Simulation summary

Q: What does sX-LDA give for CsKLaBiSe₄ in P2/m, No. 10?
A: The theoretical Eg is 2.08 eV.

Q: What does r²SCAN give for Mn₂RuSn in F4̄3m, No. 216 (moments alternating up-down-up-down) (remark: doubtful)?
A: The energy relative to the ferromagnetically initialized state is 10.76 meV per Mn atom.

Task: estimate the r²SCAN result for ScBiO₃ in Cc, No. 9 (-0.75% [001] uniaxial strain).
Answer: theoretical lowest direct bandgap 3.168 eV

Q: What does r²SCAN give for N in Immm, No. 71 (P = 6 GPa)?
A: The conduction-band effective mass is 1.31 mₑ.